DFT results

At the r2SCAN level, a (10-1)-oriented Sc13Ru7IrPt6Si surface (P1) shows a γ_surf of 2.04 J/m².
At the r2SCAN level, ordered Ge0.75Si0.25O2 (P-421m) shows an energy of the self-trapped hole level above the valence band maximum of 0.66 eV and a hole self-trapping energy of 0.09 eV.
According to r2SCAN, Sc3Mg2Zr2Nb4Al9 (R3m) has an average energy of a set of vacancies of 2.06 eV.
According to r2SCAN, Th2ZrO6 (C2/c) has a bulk elastic modulus of 148 GPa.